## the reaction Ru(C2H5)Cp(CO)2* + H* → Ru(C2H5)(CO)2* + CpH* on Ru(0001)
RPBE//rev-vdW-DF2 results
remark: only an estimate, as no saddle converged
activation barrier with respect to the separately adsorbed reactants: 1.33 eV